Computed values

rev-vdW-DF2 predicts that hexafluoroacetylacetone (enol) adsorbed on Ru(0001), with a quarter layer of O in hcp hollows (2×2) (coverage 0.99 per nm², intact) has a shortest bond from adsorbate C to surface Ru of 2.12 Å.